* Sc2Si2S7 [C2/m]: DFT-PBEsol average volume per atom 21.7 Å³ per atom
* monoclinic In₂Ge₂O₇ [C2/m], using the Y₂Ge₂O₇ cell parameters: hybrid DFT (HSE06) computed energy gap 3.08 eV [lab value: unstrained In2Ge2O7 (C2/m): band gap 4.43 eV]
* hexagonal CePdAs [P6₃/mmc]: DFT-PBEsol density of states within about 0.2 eV of the Fermi energy 2.901 states/eV per atom, electron spin polarization in an energy window around E_F 86.11 %, highest spin magnetic moment among all atomic sites 0.816 μ_B
* tetragonal RbLi₂OCl [P4/mmm]: MACE-MPA-0+D3(BJ) (machine-learned potential) average volume per atom 19.8 Å³ per atom
* Cs3RbPd2Te4 [C2], at 2 GPa: DFT-PBEsol wavenumber of the lowest-lying optical phonon at the Brillouin zone centre (negative if imaginary) 34.48 cm-1
* monoclinic BaFeSO [P2₁/m]: hybrid DFT (HSE06) density ρ 5.007 g/cm^3, ⟨d_NN⟩ 2.305 Å, cell parameter a 4.075 Å, cell parameter along the b axis 6.224 Å, c 6.630 Å, conventional unit cell angle β 107.9 degrees
* tetragonal WAgGa₂ [P4/mmm]: DFT (LDA) computed energy gap 0.00 eV
* Cd3In3Bi3SeS2 [Cm]: PET-OMat-S (machine-learned potential) average volume per atom 34.0 Å³ per atom